First-principles data

Mo3WO12 (Cm), -1.2% biaxial strain in the (001) plane
functional: r²SCAN
lowest optical phonon frequency at Γ (imaginary shown as negative): -90.07 1/cm